Simulation summary

r2SCAN predicts that La2CuSiN4 (P-1) has an atomic volume of 15.2 Å³/atom.

r2SCAN+U predicts that CuFeSc2O6 (C2/m) has an atomic volume of 10.9 Å³/atom.

r2SCAN gives La3Ru7 (P321) an atomic volume of 20.1 Å³/atom.

r2SCAN predicts that CaTi2O5 (P42/mnm) (NSP calculation) has an atomic volume of 11.5 Å³/atom.